According to transition-state theory with Eckart tunneling on ωB97M-V//ωB97X-D3(BJ), the gas-phase ligand exchange Ta((CH3)3CN)(N(CH3)2)3 + BCl3 → Ta((CH3)3CN)(N(CH3)2)2Cl + BCl2N(CH3)2 (remark: not checked against measurements; in ωB97M-V at 300 °C it's limited by collisions, so only an upper bound; overstated, as the saddle lies below the reactants) has a log10 of the rate constant in cm³ molecule⁻¹ s⁻¹ (100 °C, high-pressure limit) of -9.6, a log10 of the rate constant in cm³ molecule⁻¹ s⁻¹ (200 °C, high-pressure limit) of -9.6, a log10 of the rate constant in cm³ molecule⁻¹ s⁻¹ (300 °C, high-pressure limit) of -9.5 and a log10 of the rate constant in cm³ molecule⁻¹ s⁻¹ (400 °C, high-pressure limit) of -9.5.
At the transition-state theory with Eckart tunneling on PW6B95-D3(BJ)//ωB97X-D3(BJ) level, the gas-phase ligand exchange RuCl4 + GeH4 → RuHCl3 + GeH3Cl (remark: not checked against measurements; a ground state's spin is unsure; spin-contaminated) shows a log10 of the rate constant in cm³ molecule⁻¹ s⁻¹ (100 °C, high-pressure limit) of -21.5, a log10 of the rate constant in cm³ molecule⁻¹ s⁻¹ (200 °C, high-pressure limit) of -19.7, a log10 of the rate constant in cm³ molecule⁻¹ s⁻¹ (300 °C, high-pressure limit) of -18.4 and a log10 of the rate constant in cm³ molecule⁻¹ s⁻¹ (400 °C, high-pressure limit) of -17.5.